Computed values

formula & system & method & remark & result \\
\hline
the reaction cyclo[C(CH2CH3)CH2CH2CH2CH2]* → cyclo[C(CH2CH3)CH2CH2CH2CH]* + H* on Si-terminated CoSi2(111) & - & harmonic transition-state theory on RPBE//rev-vdW-DF2 & - & log10 of the forward rate constant in s⁻¹ (200 °C) 4.0; log10 of the forward rate constant in s⁻¹ (300 °C) 5.7; log10 of the forward rate constant in s⁻¹ (400 °C) 6.9; log10 of the backward rate constant in s⁻¹ (300 °C, per site at unit coverages) 4.1 \\
AlCl_ads → Al_ads + Cl_ads on the (111) surface of iridium & - & harmonic transition-state theory on RPBE//rev-vdW-DF2 & - & log10 of the forward rate constant in s⁻¹ (200 °C) -5.4; log10 of the forward rate constant in s⁻¹ (300 °C) -2.4; log10 of the forward rate constant in s⁻¹ (400 °C) -0.2; log10 of the backward rate constant in s⁻¹ (300 °C, per site at unit coverages) 11.5; log10 of the reaction probability per collision from the gas (300 °C) 0.0 \\
NH_ads → H_ads + N_ads on the (10-15) surface of ruthenium & - & harmonic transition-state theory on r2SCAN+rVV10//rev-vdW-DF2 & the same calculation in rev-vdW-DF2 missed its lab check on barriers & log10 of the forward rate constant in s⁻¹ (200 °C) 3.2; log10 of the forward rate constant in s⁻¹ (300 °C) 4.9; log10 of the forward rate constant in s⁻¹ (400 °C) 6.2; log10 of the backward rate constant in s⁻¹ (300 °C, per site at unit coverages) 0.9 \\
the reaction BCl2* → BCl* + Cl* on Rh(211) & - & harmonic transition-state theory on RPBE//rev-vdW-DF2 & - & log10 of the forward rate constant in s⁻¹ (200 °C) 12.7; log10 of the forward rate constant in s⁻¹ (300 °C) 12.7; log10 of the forward rate constant in s⁻¹ (400 °C) 12.7; log10 of the backward rate constant in s⁻¹ (300 °C, per site at unit coverages) 0.3 \\
the reaction MoF5* → MoF4* + F* on Mo(110) & - & harmonic transition-state theory on rev-vdW-DF2 & this method missed its lab check on barriers; it probably has a faster way to split & log10 of the forward rate constant in s⁻¹ (200 °C) 11.3; log10 of the forward rate constant in s⁻¹ (300 °C) 11.4; log10 of the forward rate constant in s⁻¹ (400 °C) 11.6; log10 of the backward rate constant in s⁻¹ (300 °C, per site at unit coverages) 5.7; log10 of the reaction probability per collision from the gas (300 °C) 0.0 \\
reaction Ir(CH$_2$CHCH$_2$)(CO)$_3$* → Ir(CO)$_3$* + CH$_2$CHCH$_2$* on Si-terminated IrSi(011) (axes b < a < c) & - & harmonic transition-state theory on RPBE//rev-vdW-DF2 & - & log10 of the forward rate constant in s⁻¹ (200 °C) 12.9; log10 of the forward rate constant in s⁻¹ (300 °C) 13.0; log10 of the forward rate constant in s⁻¹ (400 °C) 13.1; log10 of the backward rate constant in s⁻¹ (300 °C, per site at unit coverages) 3.3; log10 of the reaction probability per collision from the gas (300 °C) 0.0 \\
WOI$_2$(ads) → WOI(ads) + I(ads) on Si-terminated tetragonal WSi$_2$(112) & - & harmonic transition-state theory on optB88-vdW//rev-vdW-DF2 & the same calculation in rev-vdW-DF2 missed its lab check on barriers; the surface itself rearranges; no saddle, as the path falls straight to the products & log10 of the forward rate constant in s⁻¹ (200 °C) 13.0; log10 of the forward rate constant in s⁻¹ (300 °C) 13.1; log10 of the forward rate constant in s⁻¹ (400 °C) 13.1 \\
elementary step CHC* + O* → C2* + OH* on Co(0001) & - & harmonic transition-state theory on optB88-vdW//rev-vdW-DF2 & the same calculation in rev-vdW-DF2 missed its lab check on barriers & log10 of the forward rate constant in s⁻¹ (200 °C, per site at unit coverages) -2.3; log10 of the forward rate constant in s⁻¹ (300 °C, per site at unit coverages) 0.4; log10 of the forward rate constant in s⁻¹ (400 °C, per site at unit coverages) 2.3; log10 of the backward rate constant in s⁻¹ (300 °C, per site at unit coverages) 7.0 \\
surface reaction Al(CH3)3I* + TiI3* → Al(CH3)2I* + Ti(CH3)I3* on the Al-terminated γ-TiAl(110) surface & - & harmonic transition-state theory on RPBE//rev-vdW-DF2 & the saddle is only one stage's, and another may be higher; a lower minimum lies just before the saddle; DFT didn't follow the whole path; a reactant or product has no intact minimum & log10 of the forward rate constant in s⁻¹ (200 °C, per site at unit coverages) 7.3; log10 of the forward rate constant in s⁻¹ (300 °C, per site at unit coverages) 8.1; log10 of the forward rate constant in s⁻¹ (400 °C, per site at unit coverages) 8.7 \\
AlH$_3$I* dissociation to AlH$_3$* + I* at the (111) surface of copper & - & harmonic transition-state theory on rev-vdW-DF2 & this method missed its lab check on barriers; a bond is so stretched that an adsorbate may be little more than its pieces & log10 of the forward rate constant in s⁻¹ (200 °C) 11.1; log10 of the forward rate constant in s⁻¹ (300 °C) 11.4; log10 of the forward rate constant in s⁻¹ (400 °C) 11.6 \\
surface dissociation step CH$_3$N(CH)CH$_3$* + * → CH$_3$N(C)CH$_3$* + H* on Al/Ni-terminated NiAl(110) & - & harmonic transition-state theory on rev-vdW-DF2 & this method missed its lab check on barriers & log10 of the forward rate constant in s⁻¹ (200 °C) 7.3; log10 of the forward rate constant in s⁻¹ (300 °C) 8.7; log10 of the forward rate constant in s⁻¹ (400 °C) 9.6; log10 of the backward rate constant in s⁻¹ (300 °C, per site at unit coverages) 5.6 \\
the reaction CH3C(CH)CH2* → CH3C(CH)CH* + H* on Al/Ir-terminated IrAl(110) & - & harmonic transition-state theory on optB88-vdW//rev-vdW-DF2 & the same calculation in rev-vdW-DF2 missed its lab check on barriers & log10 of the forward rate constant in s⁻¹ (200 °C) 9.3; log10 of the forward rate constant in s⁻¹ (300 °C) 10.1; log10 of the forward rate constant in s⁻¹ (400 °C) 10.7; log10 of the backward rate constant in s⁻¹ (300 °C, per site at unit coverages) 5.8 \\
reaction cyclo[CH(SiI3)CHCHCHCH]* → cyclo[CH(SiI2)CHCHCHCH]* + I* on Si-terminated TiSi(210) (axes b < c < a) & - & harmonic transition-state theory on r2SCAN+rVV10//rev-vdW-DF2 & the same calculation in rev-vdW-DF2 missed its lab check on barriers; the saddle is mainly another motion than the bond's breaking & log10 of the forward rate constant in s⁻¹ (200 °C) 11.3; log10 of the forward rate constant in s⁻¹ (300 °C) 11.4; log10 of the forward rate constant in s⁻¹ (400 °C) 11.4; log10 of the backward rate constant in s⁻¹ (300 °C, per site at unit coverages) 0.5; log10 of the reaction probability per collision from the gas (300 °C) 0.0 \\
H$_2$_ads + O_ads -> OH_ads + H_ads on Mo$_3$Si(110) (Si-terminated) & - & harmonic transition-state theory on rev-vdW-DF2 & this method missed its lab check on barriers & log10 of the forward rate constant in s⁻¹ (200 °C, per site at unit coverages) 7.7; log10 of the forward rate constant in s⁻¹ (300 °C, per site at unit coverages) 8.6; log10 of the forward rate constant in s⁻¹ (400 °C, per site at unit coverages) 9.2; log10 of the backward rate constant in s⁻¹ (300 °C, per site at unit coverages) 9.9 \\
dissociation of CH$_2$CCH$_2$* into CH$_2$CCH* and H* on N-terminated ε-TaN(10-11) & - & harmonic transition-state theory on r2SCAN+rVV10//rev-vdW-DF2 & the same calculation in rev-vdW-DF2 missed its lab check on barriers & log10 of the forward rate constant in s⁻¹ (200 °C) 9.1; log10 of the forward rate constant in s⁻¹ (300 °C) 9.8; log10 of the forward rate constant in s⁻¹ (400 °C) 10.3; log10 of the backward rate constant in s⁻¹ (300 °C, per site at unit coverages) 2.0; log10 of the reaction probability per collision from the gas (300 °C) 0.0 \\
the reaction CN* → C* + N* on Si-terminated PtSi(011) (axes b < a < c) & - & harmonic transition-state theory on optB88-vdW//rev-vdW-DF2 & the same calculation in rev-vdW-DF2 missed its lab check on barriers; the surface itself rearranges; a much lower path may exist & log10 of the forward rate constant in s⁻¹ (200 °C) -26.0; log10 of the forward rate constant in s⁻¹ (300 °C) -19.5; log10 of the forward rate constant in s⁻¹ (400 °C) -14.9; log10 of the backward rate constant in s⁻¹ (300 °C, per site at unit coverages) 4.8 \\
reaction Ni(tmeda)Cl2* → Ni(CH3N(CH2)CH2CH2N(CH3)CH3)Cl2* + H* on Ni/Si-terminated NiSi(111) & tmeda: tetramethylethylenediamine & harmonic transition-state theory on optB88-vdW//rev-vdW-DF2 & the same calculation in rev-vdW-DF2 missed its lab check on barriers; it probably has a faster way to split & log10 of the forward rate constant in s⁻¹ (200 °C) -4.9; log10 of the forward rate constant in s⁻¹ (300 °C) -2.0; log10 of the forward rate constant in s⁻¹ (400 °C) 0.1; log10 of the backward rate constant in s⁻¹ (300 °C, per site at unit coverages) -16.0; log10 of the reaction probability per collision from the gas (300 °C) 0.0 \\
the reaction CH3CHOH* → CH3CHO* + H* on W(110) & - & harmonic transition-state theory on optB88-vdW//rev-vdW-DF2 & the same calculation in rev-vdW-DF2 missed its lab check on barriers & log10 of the forward rate constant in s⁻¹ (200 °C) 8.0; log10 of the forward rate constant in s⁻¹ (300 °C) 8.9; log10 of the forward rate constant in s⁻¹ (400 °C) 9.5; log10 of the backward rate constant in s⁻¹ (300 °C, per site at unit coverages) -3.2 \\
surface dissociation step CH$_3$CH(CH$_2$)CH$_3$* + * → CH$_3$C(CH$_2$)CH$_3$* + H* on Al/Rh-terminated RhAl(110) & - & harmonic transition-state theory on r2SCAN+rVV10//rev-vdW-DF2 & the same calculation in rev-vdW-DF2 missed its lab check on barriers & log10 of the forward rate constant in s⁻¹ (200 °C) 9.3; log10 of the forward rate constant in s⁻¹ (300 °C) 9.9; log10 of the forward rate constant in s⁻¹ (400 °C) 10.3; log10 of the backward rate constant in s⁻¹ (300 °C, per site at unit coverages) 4.6 \\
the reaction SiF3* → SiF2* + F* on Si-terminated tetragonal MoSi2(112) & - & harmonic transition-state theory on rev-vdW-DF2 & this method missed its lab check on barriers & log10 of the forward rate constant in s⁻¹ (200 °C) 8.3; log10 of the forward rate constant in s⁻¹ (300 °C) 9.0; log10 of the forward rate constant in s⁻¹ (400 °C) 9.5; log10 of the backward rate constant in s⁻¹ (300 °C, per site at unit coverages) 9.3 \\
SiH$_3$SiHSiH$_3$* fragmentation step giving SiH$_3$SiH* + SiH$_3$* on a CoSi(100) slab with an Co/Si mixed termination & - & harmonic transition-state theory on optB88-vdW//rev-vdW-DF2 & the same calculation in rev-vdW-DF2 missed its lab check on barriers & log10 of the forward rate constant in s⁻¹ (200 °C) 2.7; log10 of the forward rate constant in s⁻¹ (300 °C) 4.5; log10 of the forward rate constant in s⁻¹ (400 °C) 5.8; log10 of the backward rate constant in s⁻¹ (300 °C, per site at unit coverages) 8.5 \\
reaction Cu(hfac)2* → Cu(CF3C(O)CC(CF3)O)(hfac)* + H* on Al-terminated θ-CuAl2(001) precovered with 2.7 CH3 per nm² & 1.83 nm² cell, hfac: hexafluoroacetylacetonate & harmonic transition-state theory on RPBE//rev-vdW-DF2 & the surface itself rearranges; it may split as it lands; the barrier may be too high, as the path starts above the reactants' lowest state; may be too fast, as any rise to the separated fragments isn't counted & log10 of the forward rate constant in s⁻¹ (200 °C) -14.2; log10 of the forward rate constant in s⁻¹ (300 °C) -9.4; log10 of the forward rate constant in s⁻¹ (400 °C) -6.0 \\
*SiBrCl$_3$ → *SiBrCl$_2$ + *Cl on NbSi$_2$(10-12) (Si-terminated) & - & harmonic transition-state theory on RPBE//rev-vdW-DF2 & the reactant is unbound in this method, so this means little & log10 of the forward rate constant in s⁻¹ (200 °C) 4.7; log10 of the forward rate constant in s⁻¹ (300 °C) 6.1; log10 of the forward rate constant in s⁻¹ (400 °C) 7.0 \\
reaction Sc(Me-amd)* + H* → Sc* + HMe-amd* on Sc/Si-terminated ScSi(010) (axes c < a < b) & HMe-amd: N,N'-dimethylacetamidine, Me-amd: N,N'-dimethylacetamidinate & harmonic transition-state theory on rev-vdW-DF2 & this method missed its lab check on barriers; the program warned about an electronic state & log10 of the forward rate constant in s⁻¹ (200 °C, per site at unit coverages) -15.0; log10 of the forward rate constant in s⁻¹ (300 °C, per site at unit coverages) -9.9; log10 of the forward rate constant in s⁻¹ (400 °C, per site at unit coverages) -6.3; log10 of the backward rate constant in s⁻¹ (300 °C, per site at unit coverages) 11.0 \\